[DFT-r2SCAN] InGaZnO4 (P2/m), Li–vacancy complex (Li(Zn)–Va(O)), Ga and Zn ordered in rows, charge +1, on the O site with 1 Zn at 1.98 Å and 3 In at 2.15 to 2.17 Å, atom: Li with 4 O at 1.91 to 1.97 Å, part of the defect: Bader charge of Li (ground state) = 0.85 e
[r²SCAN + harmonic transition-state theory] TiAl (P4/mmm), C diffusing interstitially, slowest direction, parallel to [001] (remark: not checked against measurements; run without spin, though r2SCAN would give the crystal moments; reaching this path from the most stable site may cost more): log10 of the diffusivity in m²/s (100 °C) = -41.3, log10 of the diffusivity in m²/s (400 °C) = -25.2, log10 of the diffusivity in m²/s (800 °C) = -17.7, activation energy of diffusion (Arrhenius slope at 400 °C) = 2.69 eV, log10 of the diffusion prefactor D0 in m²/s (400 °C) = -5.1
[PBE0-D3(BJ) on r²SCAN+rVV10 geometries] hydrogenated amorphous silicon carbide (SiC:H) with 42% H (modelled as Si40C44H60), one He atom, at one cell's bottleneck, in a ring of 14 Si and 14 C atoms, centred 1.23 Å from the nearest atom of the undisturbed glass, closest contact He to H 1.78 Å (remark: not checked against measurements; the glass is a bond-switching model): barrier to permeation (highest point of the easiest path through the glass, relative to the free gas) = 0.55 eV, barrier to diffusion (highest point of the easiest path through the glass, relative to the lowest site) = 0.57 eV
[ωB97M-V/C-PCM//B3LYP-D4 with no outer waters and a literature proton hydration energy] acid dissociation [MgF(H2O)5]⁺ ⇌ [MgF(OH)(H2O)4] + H⁺ in water (remark: the same calculation in ωB97M-V/SMD missed its lab check): pKa at 25 °C = 13.7
[optB88-vdW//rev-vdW-DF2] AlH(CH3)2F(a) → AlH(CH3)2(a) + F(a) on the Al-terminated (100) face of RuAl (remark: this method puts whole depositions too far uphill): reaction energy (each species adsorbed separately) = 0.25 eV
[PBEsol on HSE06 geometries] bixbyite In2O3 (Ia-3), vacancy of In, charge -2, spin 1/2, on the In site with 6 O at a mean 2.19 Å, about C1 symmetry, nucleus: In with 6 O at 2.09 to 2.28 Å, 4.91 Å from the atom with the most spin (remark: this charge is never the stable one; the isotropic part lacks core polarization): isotropic ¹¹⁵In hyperfine coupling a = -45.7 MHz, axial ¹¹⁵In hyperfine coupling b (A∥ = a + 2b) = 1.18 MHz
[PBE0-D3(BJ)//ωB97X-D3(BJ)] polar dissociation of an isolated CHF2I molecule to CHF2⁺ and I⁻ by electron impact (remark: not checked against measurements): thermochemical threshold energy at 0 K = 8.01 eV
[LDA on r²SCAN+rVV10 geometries] 180° DW on (010) in o-HfO2 (Pca21), with the tetragonal pattern reversed and the polar layers in register, which is locally Pbca (remark: not checked against measurements): wall energy = -39.9 mJ/m², barrier for the whole wall to move one step (with oxygen crossing the cation plane) = 243.9 mJ/m²
[DFT-HSE06] CuAu-I ordered In0.5Ga0.5As, vacant In site (Va(In)), net spin moment: 1 μB for charge 0, 2 μB for charge -1: transition level above valence band (0/-1) = 0.02 eV, transition level below conduction band (0/-1) = 0.61 eV
[DFT-HSE06] near-interface oxygen vacancy in a-ZrO2/a-Al2O3, within a-ZrO2, 1.8 Å beyond interface 1, first shell of 4 Zr (remark: one site in one model): net spin moment (charge state +1) = 1 μB, shortest distance across the vacancy, Zr-Zr (charge state +1) = 3.24 Å, largest Hirshfeld spin of one atom, on Zr (charge state +1) = 0.56 μB
[DFT-PBEsol] tellurium at the Σ5 (310)[001] symmetric tilt grain boundary in fcc silver, 1.07 nm² per solute atom (remark: the same calculation in r2SCAN missed its lab check): segregation energy from a substitutional site in bulk Ag (negative if bound) (most stable site) = -0.69 eV
[ωB97M-V//PBE0-D3(BJ)] the gas-phase reaction Ti(OMe)4(NCMe) → Ti(OMe)4 + MeCN, NCMe: acetonitrile (remark: not checked against measurements; a ligand is only loosely held): bond dissociation enthalpy at 298 K = 22.4 kJ/mol, Gibbs energy of reaction at 298 K and 1 bar = -17 kJ/mol, Gibbs energy of reaction at 500 K and 1 bar = -46 kJ/mol, Gibbs energy of reaction at 700 K and 1 bar = -75 kJ/mol